Simulation summary

Formula; Symmetry; Case; Functional; Remark; Si-29 contact hyperfine constant [MHz]; Axial spin-dipolar term b of the ²⁹Si A-tensor (A∥ = a_iso + 2b) [MHz]
diamond cubic elemental silicon; Fd-3m; Au–In defect pair (Au_{Si}–In_{Si}), charge -1, spin 1/2, about Cs symmetry, nucleus: Si with 3 Si at 2.33 to 2.36 Å and 1 In at 2.54 Å, 4.57 Å from the atom with the most spin, mean of 2 alike; PBEsol on HSE06 geometries; the isotropic part lacks core polarization; -7.85; -4.32
4H-carborundum; P63mc; Cl–N defect pair (Cl_{C}–N_{i}), 4H polytype, charge -1, spin 1/2, on the hexagonal site of C, about Cs symmetry, nucleus: Si with 4 C at 1.84 to 1.90 Å and 1 Si at 2.51 Å, 2.51 Å from the atom with the most spin, mean of 2 alike; DD-PBE0 on HSE06 geometries; "rough, as it's sensitive to the k-mesh; the isotropic part lacks core polarization"; -28.7; -1.28
beta-trisilicon tetranitride; P63/m; B–Si defect pair (B_{Si}–Si_{N}), charge +1, spin 1/2, on the N site with 3 Si at a mean 1.73 Å, about C1 symmetry, nucleus: Si with 4 N at 1.72 to 1.75 Å, 4.04 Å from the atom with the most spin; PBEsol on HSE06 geometries; the isotropic part lacks core polarization; -22.4; -1.93
zinc blende SiGe; -; Fe dopant on a Si site (Fe_{Si}), an ordered alloy, charge -1, spin 5/2, about Td symmetry, nucleus: Si with 4 Ge at 2.39 to 2.40 Å, 7.85 Å from the atom with the most spin, mean of 12 alike; r2SCAN on HSE06 geometries; "the ground state is unsure; the isotropic part lacks core polarization"; -1.47; -0.27